compound  case  method  remark  site-averaged aa component of the P Born effective charge tensor [e]  mean phosphorus dynamical effective charge along the b axis [e]  average c-axis Born charge of phosphorus [e]  site-averaged aa component of the O Born effective charge tensor [e]  mean oxygen dynamical effective charge along the b axis [e]  average c-axis Born charge of oxygen [e]
Y/P co-substituted anatase TiO2 with 1 Y and 1 P on the Ti sublattice per 16 f.u.  most favorable arrangement found, cell and ions relaxed, space group Pm, axes referred to ideal anatase, a ≤ b  PBEsol on r2SCAN+rVV10 geometries  not checked against measurements  3.72  4.76  4.60  -3.19  -2.85  -2.59